Calculated properties

HSE06 on r2SCAN geometries run on InGaZnO₄ with an amorphous structure, O atom (bonded to 3 In and 1 Ga; 3.08 Å from the defect) at an O vacancy (charge 0; the missing O was bonded to 1 In, 1 Ga and 1 Zn; nearest metals Ga at 1.8 Å, In at 2.1 Å, Zn at 2.4 Å, Ga at 2.8 Å and Ga at 3.2 Å) (remark: such values missed their lab check; a learned potential made the glass; it may ionize in a larger cell) finished: ¹⁷O quadrupole coupling C_Q (eQV_zz/h) = -1.18 MHz